Calculated properties

According to HSE06, a (110) slab of MgRhZr2 (P4mm, #99) (film thickness 6.8 Å) (remark: doubtful: it includes the strain energy of another functional's geometry) has a surface energy per unit area of 1.68 J/m^2.
According to r2SCAN+SOC, a (110) slab of Cu2InZr (Fm-3m, #225) (film thickness 6.7 Å) has a surface energy per unit area of 1.59 J/m^2.
According to HSE06, a (110) slab of FePt5Zn4 (P4/mmm, #123) (film thickness 7.9 Å) (remark: doubtful: it includes the strain energy of another functional's geometry) has a surface energy per unit area of 1.76 J/m^2.
At the PBEsol level, a (001) slab of Co3NbTi2 (Imma, #74) (film thickness 5.9 Å) shows a surface energy per unit area of 2.49 J/m^2.
At the r²SCAN level, a (10-10) slab of CoRu5 (R32, #155) (film thickness 4.0 Å) shows a surface energy per unit area of 3.10 J/m^2.
At the PBEsol level, a (101) slab of La2O2Sb (I4/mmm, #139) (film thickness 11.5 Å) shows a surface energy per unit area of 0.71 J/m^2.
According to HSEsol, a (100) slab of Cd2Hg2MgS5 (Imm2, #44) (film thickness 4.1 Å) (remark: doubtful: it includes the strain energy of another functional's geometry) has a surface energy per unit area of 0.34 J/m^2.
According to optPBE-vdW, a (001) slab of Mg6Pd5Sn (Immm, #71) (film thickness 13.3 Å) (remark: doubtful: it includes the strain energy of another functional's geometry) has a surface energy per unit area of 1.15 J/m^2.
As measured, CaF2 (Fm-3m) has a surface energy of 0.45 J/m² (298 K). According to vdW-DF3-opt2, a (311) slab of CaF2 (Fm-3m, #225) (film thickness 21.2 Å) (remark: doubtful: it includes the strain energy of another functional's geometry) has a surface energy per unit area of 1.11 J/m^2.
At the LDA level, a (11-20) slab of AsBaO6Sb (P312, #149) (film thickness 7.7 Å) (remark: doubtful: it includes the strain energy of another functional's geometry) shows a surface energy per unit area of 1.20 J/m^2.
At the HISS level, a (11-20) slab of Al2CNTa4 (P-3m1, #164) (film thickness 6.0 Å) (remark: doubtful: it includes the strain energy of another functional's geometry) shows a surface energy per unit area of 2.83 J/m^2.
At the WC level, a (010) slab of InRuZr (Cmcm, #63) (film thickness 11.8 Å) (remark: doubtful: it includes the strain energy of another functional's geometry) shows a surface energy per unit area of 1.03 J/m^2.
According to PBEsol, a (11-20) slab of Pb3S3SeSn (R3m, #160) (film thickness 10.4 Å) (remark: doubtful: the cell's symmetry or starting geometry may have kept it from a lower structure) has a surface energy per unit area of 0.44 J/m^2.
According to PBEsol, a (001) slab of HgSiTe4Tl2 (I-42m, #121) (film thickness 10.5 Å) has a surface energy per unit area of 0.52 J/m^2.
At the PET-MAD-S 1.6 (machine-learned potential) level, a (110) slab of Ga2YZn4 (Cmmm, #65) (film thickness 11.6 Å) shows a surface energy per unit area of 1.25 J/m^2.
At the optB88-vdW level, the (001) surface of TaNb2Mo2Si10 (Fmmm) (11.4 Å film) (remark: doubtful: it includes the strain energy of another functional's geometry) shows a surface energy per unit area of 2.05 J/m^2.
At the r²SCAN level, a (010) slab of SeSnTe (Pnma, #62) (film thickness 6.0 Å) shows a surface energy per unit area of 0.26 J/m^2.
At the HSE06 level, a (11-20) slab of AuNi2Sn4 (R-3m, #166) (film thickness 4.2 Å) (remark: doubtful: it includes the strain energy of another functional's geometry) shows a surface energy per unit area of 0.86 J/m^2.
At the HSE06 level, a (11-20) slab of CdGaSbSe (R3m, #160) (film thickness 15.1 Å) shows a surface energy per unit area of 0.39 J/m^2.
At the r²SCAN level, a (110) slab of InZnZr2 (Pmmm, #47) (film thickness 5.0 Å) shows a surface energy per unit area of 1.51 J/m^2.
According to BLYP, a (0001) slab of hexagonal H3LaO3 (film thickness 3.8 Å) (remark: doubtful: it includes the strain energy of another functional's geometry) has a surface energy per unit area of 0.32 J/m^2.
According to HSE06, a (010) slab of CN2Nb3 (P21, #4) (film thickness 15.6 Å) (remark: doubtful: it includes the strain energy of another functional's geometry) has a surface energy per unit area of 2.46 J/m^2.
At the r²SCAN level, a (010) slab of Ge3Ti2Zn (Amm2, #38) (film thickness 5.5 Å) (remark: doubtful: the cells may differ in a second way, such as a distortion that only some of them made, so their differences needn't come from the stated change) shows a surface energy per unit area of 1.93 J/m^2.
According to r²SCAN, the (010) surface of LaZn2GaGe (Imm2) (6.4 Å film) has a surface energy per unit area of 0.97 J/m^2.
According to HISS, a (10-10) slab of AlNi5 (P-62m, #189) (film thickness 14.9 Å) (remark: doubtful: it includes the strain energy of another functional's geometry) has a surface energy per unit area of 0.86 J/m^2.
According to PBEsol, a (001) slab of Cu8Pt (I4/mmm, #139) (film thickness 5.4 Å) has a surface energy per unit area of 1.86 J/m^2.
According to PET-OMat-S (machine-learned potential), a (110) slab of Ni3Sc2Y (P4/mmm, #123) (film thickness 9.0 Å) has a surface energy per unit area of 1.04 J/m^2.
According to HSE06, a (100) slab of BaCaZn (P4/nmm, #129) (film thickness 9.6 Å) (remark: doubtful: it includes the strain energy of another functional's geometry) has a surface energy per unit area of 0.56 J/m^2.
According to r²SCAN, a (010) slab of BRh6Zn5 (Immm, #71) (film thickness 8.9 Å) has a surface energy per unit area of 1.93 J/m^2.
According to GAM, a (11-20) slab of AlNNbTi (P-6m2, #187) (film thickness 4.5 Å) (remark: doubtful: it includes the strain energy of another functional's geometry) has a surface energy per unit area of 2.54 J/m^2.
At the HSEsol level, a (100) slab of Br2Cl4Cs2Te (I4/mmm, #139) (film thickness 3.8 Å) (remark: doubtful: it includes the strain energy of another functional's geometry) shows a surface energy per unit area of 0.10 J/m^2.
At the PBEsol level, a (11-20) slab of Ag2BaIn4Rh (R-3m, #166) (film thickness 4.6 Å) shows a surface energy per unit area of 0.77 J/m^2.